DFT results

## Ca2SnGeN4 [Pmn21]
r²SCAN shifted to the HSE06 gap results
index of refraction along a at a wavelength of 589 nm: 2.54
b-axis refractive index at 589 nm: 2.34
refractive index along the c axis at 589 nm: 2.37

## V$_{2}$Ni$_{3}$Rh$_{3}$ [Pmmm]
r²SCAN results
first-neighbor distance r(Ni–Ni): 2.54 Å
closest V–Rh contact distance: 2.55 Å
closest Ni–Rh contact distance: 2.57 Å

## C$_{15}$H$_{15}$Br$_{2}$Cu$_{2}$N$_{3}$O$_{3}$ [P$\bar{1}$]
r²SCAN+rVV10 results
compression modulus: 16 GPa

## Tb$_{3}$Al [Pm$\bar{3}$m]
r²SCAN results
interband imaginary permittivity ε″ at 3 eV: 9.1
interband imaginary permittivity ε″ at 5 eV: 6.1

## Ti$_{2}$CrIn [P4/mmm]
r²SCAN results
G: 66.6 GPa
E: 169 GPa
negative ratio of transverse to axial strain: 0.27
crystallographic density D$_{x}$: 6.61 g/cm^3
bulk modulus of elasticity: 122 GPa
A^U: 0.32

## Sc5Pd4Cu [P4/mmm]
r²SCAN results
CIE 1976 lightness: 70
color coordinate a*: 8
b* coordinate in CIELAB colour space: 23
CIELAB chroma C*: 25

## Sc$_{6}$Cu$_{5}$Al [Cmmm]
r²SCAN results
interband imaginary permittivity ε″ at 3 eV: 9.4
interband imaginary permittivity ε″ at 5 eV: 9.6

## Mn$_{3}$RhAl$_{4}$ [P2/m]
r²SCAN results
d ln M/d ln V: 1.35
bulk modulus of elasticity: 106 GPa